First-principles data

## Al3As2Sb (P3m1), +0.5% biaxial strain in the (0001) plane
r2SCAN+D3(BJ) results
orientationally averaged effective hole mass (harmonic average): 0.304 mₑ
strain energy: 0.574 meV per atom
average in-plane stress (tensile positive): 0.777 GPa

## Pb3CdS4 (R-3m)
PBE results
orientationally averaged effective hole mass (harmonic average): 0.327 mₑ

## MgO (magnesia) (R-3m), +1.5% equibiaxial strain in (0001)
PBE results
remark: doubtful
orientationally averaged effective hole mass (harmonic average): 1.285 mₑ

## Sc4Ga3BN8 (Pm)
PBE results
orientationally averaged effective hole mass (harmonic average): 1.268 mₑ

## InAlO3 (P63/mmc), +1.5% biaxial (0001) strain at constant perpendicular cell length
PBE results
orientationally averaged effective hole mass (harmonic average): 1.439 mₑ

## BaCaZrTiO6 (F-43m)
PBEsol results
remark: doubtful
orientationally averaged effective hole mass (harmonic average): 1.177 mₑ

## 6H-SiC (P63mc)
r2SCAN+D4 results
orientationally averaged effective hole mass (harmonic average): 0.600 mₑ
measured: hole mass 1 m_e (6H, p-type, Hall measurements)

## Ti2N2O (Cmc21)
rSCAN results
remark: doubtful
orientationally averaged effective hole mass (harmonic average): 2.023 mₑ

## CaNb2O6 (calcium metaniobate) (R3)
r²SCAN results
remark: doubtful
orientationally averaged effective hole mass (harmonic average): 3.639 mₑ

## In3GaSe3S (P3m1), +1% equibiaxial strain in (0001)
PBE+D3(BJ) results
remark: doubtful: the gap is so narrow that the bands may be inverted
orientationally averaged effective hole mass (harmonic average): 0.093 mₑ

## BaSrTi2O6 (P4/mmm)
PBEsol results
remark: doubtful
orientationally averaged effective hole mass (harmonic average): 1.144 mₑ

## Pb2GeSiO8 (P3)
LDA results
orientationally averaged effective hole mass (harmonic average): 4.229 mₑ

## PbTiO3 (lead titanium oxide) (Pm-3m), in the unit cell of PbSnO3
rev-vdW-DF2 results
remark: doubtful
orientationally averaged effective hole mass (harmonic average): 2.122 mₑ

## ZB indium(III) phosphide, uniaxial strain ε = -1% along [111]
PBE+D3(BJ) results
orientationally averaged effective hole mass (harmonic average): 0.114 mₑ
strain energy: 0.832 meV per atom
uniaxial stress (+ tensile, − compressive): -1.031 GPa
measured: unstrained InP (F-43m): hole mass 0.64 m_e (density-of-states)

## hexagonal boron nitride, uniaxial strain ε = +1% along [1-100]
LDA results
remark: doubtful
orientationally averaged effective hole mass (harmonic average): 0.896 mₑ

## YSc2AlN4 (I4/mmm), +3% uniaxial strain along [100]
LAK results
orientationally averaged effective hole mass (harmonic average): 0.414 mₑ

## RbGeI3 (Pm-3m), on the lattice of CsGeI3
r²SCAN results
orientationally averaged effective hole mass (harmonic average): 0.051 mₑ

## cubic barium titanium oxide (Pm-3m), uniaxial strain ε = +1% along [111]
r²SCAN results
remark: doubtful
orientationally averaged effective hole mass (harmonic average): 1.149 mₑ

## W4S3Se4Te (Cm), ε = +1.6% along [010], all other strain components zero
GFN1-xTB (tight binding) results
orientationally averaged effective hole mass (harmonic average): 0.733 mₑ
strain energy: 2.711 meV per atom
uniaxial stress (+ tensile, − compressive): 2.900 GPa

## WMoS4 (Pm)
rev-vdW-DF2 results
orientationally averaged effective hole mass (harmonic average): 0.719 mₑ

## Mg4CBr4 (I4/mmm), under an applied pressure of 6 GPa
PBE results
remark: doubtful
orientationally averaged effective hole mass (harmonic average): 0.450 mₑ

## Ga2AlBN4 (Cm), under an applied pressure of 4.5 GPa
r²SCAN results
remark: doubtful
orientationally averaged effective hole mass (harmonic average): 0.904 mₑ

## ZrO2 (zirconium oxide) (Ccce), in the unit cell of TiO2
SCAN results
remark: doubtful
orientationally averaged effective hole mass (harmonic average): 1.078 mₑ

## NaLiAs2Se4 (Cm)
PBEsol+D3 results
orientationally averaged effective hole mass (harmonic average): 0.467 mₑ